Simulation summary

RPBE run on Ru adatom on Ru(0001) at a B step with a triangular microfacet and Bi at every third edge site (remark: the same calculation in r2SCAN+rVV10 missed its lab check on barriers; the adatom is metastable, as it's lower once it enters or rearranges the surface; it may sink or react before it hops; functionals disagree on its spin; the added element's arrangement is assumed) finished: hopping barrier on the upper terrace = 0.786 eV, hopping barrier along the step's foot = 0.777 eV, barrier for descending the step by a hop, from its upper edge = 0.748 eV, Ehrlich-Schwoebel barrier by a hop (descent saddle less terrace saddle) = 0.402 eV, barrier for descending the step by exchange, from its upper edge = 0.554 eV, Ehrlich-Schwoebel barrier by exchange (descent saddle less terrace saddle) = 0.208 eV
GGA-PBEsol run on isolated Ru adatom on Cu(111) at an A step (square microfacet) (remark: the same calculation in r2SCAN+rVV10 missed its lab check on barriers; the adatom is metastable, as it's lower once it enters or rearranges the surface) finished: hopping barrier on the upper terrace = 0.076 eV, hopping barrier along the step's foot = 0.472 eV, barrier for descending the step by a hop, from its upper edge = 1.035 eV, Ehrlich-Schwoebel barrier by a hop (descent saddle less terrace saddle) = 0.913 eV, barrier for descending the step by exchange, from its upper edge = 0.043 eV, Ehrlich-Schwoebel barrier by exchange (descent saddle less terrace saddle) = -0.079 eV
r2SCAN+rVV10 run on a single Ta adatom at an A step (with a square microfacet) of Co(0001) (remark: this method missed its lab check on barriers) finished: hopping barrier on the upper terrace = 0.252 eV, hopping barrier along the step's foot = 0.267 eV, barrier for descending the step by a hop, from its upper edge = 1.226 eV, Ehrlich-Schwoebel barrier by a hop (descent saddle less terrace saddle) = 1.400 eV, barrier for descending the step by exchange, from its upper edge = 0.188 eV, Ehrlich-Schwoebel barrier by exchange (descent saddle less terrace saddle) = 0.361 eV
RPBE run on a single Cu adatom at a close-packed step of W(110) (remark: the same calculation in r2SCAN+rVV10 missed its lab check on barriers) finished: hopping barrier on the upper terrace = 0.249 eV, hopping barrier along the step's foot = 0.313 eV, barrier for descending the step by a hop, from its upper edge = 0.378 eV, Ehrlich-Schwoebel barrier by a hop (descent saddle less terrace saddle) = 0.201 eV